First-principles data

We ran r²SCAN+rVV10 on Sr₂AuSb (Fm3̄m) and found that its C11 is 90.3 GPa, its C12 is 19.1 GPa and its C44 is 20.6 GPa.
When KNpB₁₂ (Fm3̄m) is calculated with r²SCAN, the volume is 10.3 Å^3/atom.
We ran r²SCAN+rVV10 shifted to the HSE06 gap on Mg₂Al₂S₅ (P3̄m1) and found that its static refractive index n(0) is 2.19, its electronic contribution to the dielectric constant is 4.81, its real part of the complex refractive index at 589 nm is 2.27, its zero-frequency electronic birefringence Δn(0) is 0.052, its refractive-index anisotropy at 589 nm is 0.066 and its Abbe value is 23.
We ran r²SCAN on Fe₄Ni₃Pt (Pmma) and found that its Fe-3d N(E_F) per eV per Fe atom is 0.70, its Ni-3d N(E_F) per eV per Ni atom is 0.42 and its Pt-5d N(E_F) per eV per Pt atom is 0.22.
When ZrPdCuAl (P3̄m1) is calculated with r²SCAN, the enthalpy of formation is -0.61 eV atom⁻¹.
We ran r²SCAN+U on BiNiUO₆ (P3̄) and found that its conduction-band effective mass is 2.80 m_0.
We ran r²SCAN on Gd₂Au₂Sn (P4/mbm) and found that its C11 is 123 GPa, its C12 is 72.5 GPa, its C13 is 68.8 GPa, its C33 is 119 GPa, its C44 is 42.4 GPa and its C66 is 39.0 GPa.
We ran r²SCAN on Ti₃CoIr₂GaAl₂ (Amm2) and found that its modulus of rigidity is 87.7 GPa, its elastic modulus (E) is 227 GPa, its ν is 0.30, its mass density is 9.00 g/cm3, its inverse volume compressibility is 185 GPa and its universal anisotropy factor A_U is 0.08.